LaNiIn₄ intermetallic (space group Cmcm) / r2SCAN / ⟨q_Bader⟩(La): 1.37 e / ⟨q_Bader⟩(Ni): -0.66 e / ⟨q_Bader⟩(In): -0.18 e
molybdenum iron nitride (Mo₃Fe₂N) (space group P4₁32) / r2SCAN / enthalpy of formation: -0.13 eV/atom
calcium mercury oxide (CaHgO₂) (space group R3̄m) / r2SCAN / mean Bader atomic volume of calcium: 11.9 Å^3 / mean Bader atomic volume of mercury: 25.1 Å^3 / mean Bader atomic volume of oxygen: 16.0 Å^3
La₂Al intermetallic (space group Pnma) / r2SCAN / shortest La–Al distance: 3.19 Å